First-principles data

r²SCAN predicts that a (1 0 0)-oriented surface of trirutile-type Ta2NiO6 (7.1 Å thick layer) has a surface energy of 1.36 J/m².
PBEsol gives CdLi2SiSe2STe (Cm) a lattice constant a of 8.152 Å, a lattice constant b of 8.105 Å, a lattice constant c of 6.967 Å, a density of 4.097 g/cm³, a mean distance to the nearest neighbour of 2.342 Å and a mean distance from Se to its 4 nearest neighbours of 2.500 Å.
HSE06 predicts that a (1 0 0)-oriented surface of Sn2ZnBeAs4 (I-42m) (14.4 Å thick layer) has a calculated smallest direct gap of 0.330 eV.
PBEsol predicts that CuPd2Ta (P4/mmm) has a calculated band gap of 0.00 eV.
LDA gives a (10-11)-oriented surface of Ag2Au2Mg3 (R-3m) (11.7 Å thick layer) a work function of 3.94 eV.
r²SCAN gives a (0 1 0)-oriented surface of Sc3GeTe2 (C2/c) (12.0 Å thick layer) a work function of 3.56 eV.
HSE06 gives the (110) surface of Ta4NbW5 (P4/mmm) (9.1 Å film) a density of states within about 0.2 eV of the Fermi level of 0.566 states/eV per atom.
SOGGA predicts that a (11-20)-oriented surface of RhRu5 (P-6m2) (4.0 Å thick layer) has a work function of 4.49 eV.